Zn0.66Hf0.25W0.09O1.43 glass | r2SCAN+rVV10 (remark: a learned potential made the glass) | density: 7.074 g/cm³ | Young's modulus: 109 GPa | mean coordination of the cations: 4.90 | mean bond length: 2.016 Å | formation energy: -2.33 eV/atom
amorphous Si39Bi38La23 oxide | r2SCAN+rVV10 (remark: a learned potential made the glass) | density: 5.934 g/cm³ | Young's modulus: 59.6 GPa | mean coordination of the cations: 5.14 | mean bond length: 2.169 Å | formation energy: -2.61 eV/atom
Hf0.7Al0.24La0.06O1.85 glass | r2SCAN meta-GGA (remark: a learned potential made the glass) | static dielectric constant: 17.0
amorphous Sb39Ge23Se38 | r2SCAN meta-GGA (remark: a learned potential made the glass) | static dielectric constant: 28.6
La0.41Al0.35Hf0.24O1.62 glass | r2SCAN meta-GGA (remark: a learned potential made the glass) | static dielectric constant: 18.4
Al0.34B0.34Si0.32O1.66 glass | r2SCAN meta-GGA (remark: a learned potential made the glass) | static dielectric constant: 4.93
amorphous Si63Mg24B13 oxide | r2SCAN+rVV10 (remark: a learned potential made the glass) | density: 2.388 g/cm³ | Young's modulus: 65.4 GPa | mean coordination of the cations: 4.05 | mean bond length: 1.713 Å | formation energy: -2.90 eV/atom
As42Te58 glass | r2SCAN+rVV10 (remark: a learned potential made the glass) | Young's modulus: 19.6 GPa | mean coordination: 2.51 | formation energy: 0.118 eV/atom
SiCaOxNy glass (Si:Ca = 80:20, O:N = 63:37) | r2SCAN meta-GGA (remark: a learned potential made the glass) | static dielectric constant: 7.84
glassy B20Co36Fe34Ti10 | r2SCAN meta-GGA (remark: a learned potential made the glass) | density: 7.388 g/cm³ | mean coordination: 12.1 | mean bond length: 2.469 Å | formation energy: -0.0608 eV/atom
AlSiCaOxNy glass (Al:Si:Ca = 46:42:12, O:N = 83:17) | r2SCAN meta-GGA (remark: a learned potential made the glass) | static dielectric constant: 7.26
Ge0.77Ga0.23O1.885 glass | r2SCAN+rVV10 (remark: a learned potential made the glass) | density: 4.066 g/cm³ | Young's modulus: 56.1 GPa | mean coordination of the cations: 4.17 | mean bond length: 1.787 Å | formation energy: -1.75 eV/atom